DFT results

## SnSi₅C₆ (P3m1), neutral C vacancy (site 3 of 6), cell size N_atoms = 48
PBE+D3 results
remark: doubtful: the moment doesn't fit the electron count, so bands are partly filled on this k-mesh
net spin moment of the cell: 1.124 μB
largest spin moment on one atom: 0.185 μB

## Fe₄Ni₃PdB₈ (Cm)
revPBE results
energy of mixing from FeNiB2 and FePdB2 in the Pmn21 structure: 19.22 meV/atom

## wurtzite MgO (P63mc), Ga substituting for Mg, 1 in 18
PBEsol results
substitution energy: 3.0 eV

## La₂SSe₂ (112̄0) surface (P6̄m2), film thickness 9.3 Å
PBE results
surface energy: 0.5 J/m²